Calculated properties

r2SCAN+rVV10 run on hydroxylated α-cristobalite SiO₂(101) (single silanols, 4.9 OH/nm²), band of the Si-O stretch of OH bonded to Hf and Si (one mode per cell) at the reacting site after the step Si-O-H* + HfCl4 → Si-O-HfCl3* + HCl (earlier: SiCl4 binds at O-H and loses Cl as HCl, then H2O replaces the grafted group's Cl with OH, releasing HCl (three times)), computational cell 1.6 nm² in area (remark: such values missed their lab check in r2SCAN+rVV10; the product may have lower forms) finished: harmonic wavenumber = 837 cm-1